Formula	Symmetry	Theory	Remark	Energy of mixing from MgZn4Te5 and MgCd4Te5 in the I-4 structure [meV/atom]
MgZn2Cd2Te5	P1	DFT-LDA	doubtful: it includes the strain energy of another functional's geometry	1.526
MgZnCd3Te5	P1, No. 1	HSE	doubtful: it includes the strain energy of another functional's geometry	1.997